Simulation summary

| crystal | symmetry | case | method | result | experiment |
|---|---|---|---|---|---|
| Hf4Ru5Li | P4/mmm | on the lattice of Hf4Ru5Zn | MACE-MPA-0 (machine-learned potential) | bulk modulus 150 GPa | - |
| D03-ordered triiron aluminide | - | +2% equibiaxial strain in (111) | r²SCAN | net magnetic moment 1.9 μB per atom | unstrained Fe3Al (Fm-3m): saturation moment per atom = 1.3 μB |
| LiAcFeH<sub>6</sub> | P3m1 | -0.5% uniaxial strain parallel to [0001] | HSE06 | mean transverse strain 0.118 % | - |
| V3WCN2 | #44 | -2.4% (010) biaxial strain | PET-OMAD-S (machine-learned potential) | energy relative to the unstrained cell 25.40 meV/atom; mean in-plane stress, positive in tension -18.52 GPa | - |